Formula	Symmetry	System	Functional	Result	experimental value
B4N2PAs	#160	ε_[11-20] = +1.6%, uniaxial	DFT-PBEsol	V/N 9.2 Å³/atom	-
α-HgS	-	ε_[0001] = +1.5%, uniaxial	DD-r²SCANH	theoretical smallest valence-to-conduction band gap at the same k-point 2.396 eV	unstrained HgS (α (cinnabar, hexagonal), P3121): band gap 2.0 eV